{"formula": "interface-adjacent O interstitial in the SiO2/GaN(1-100) heterostructure", "case": "0.5 Å into the amorphous SiO2 from interface 1, bonded to 2 Si at charge 0, bonded to 2 Si at charge -2", "xc": "TASK", "remark": "one site in one model; a metastable level in HSE06; the defect moves or rebonds away from this site; not converged with the cell's size; the same calculation in HSE06 missed its lab check", "E(-1/-2) − EV, with EV of GaN [eV]": 1.97}
{"formula": "interstitial O near the interface of Al2O3 on GaN(0001)", "case": "0.1 Å into the amorphous Al2O3 from interface 2, the N face, (000-1), of GaN against Al2O3, bonded to 3 Al at charge 0, bonded to 3 Al at charge -2", "xc": "HSE06", "remark": "one site in one model; a metastable level; includes a wider rearrangement of the stack; the defect moves or rebonds away from this site; not converged with the cell's size; its depth differs with its charge; this method missed its lab check", "E(0/-1) − EV, with EV of GaN [eV]": 2.00, "E_CBM(GaN) − ε(0/-1) [eV]": 1.21, "Et − Ev (0/-1), a-Al2O3 [eV]": 3.28, "CTL (0/-1) depth below the a-Al2O3 CBM [eV]": 2.16, "E(-1/-2) − EV, with EV of GaN [eV]": 1.09, "E_CBM(GaN) − ε(-1/-2) [eV]": 2.12}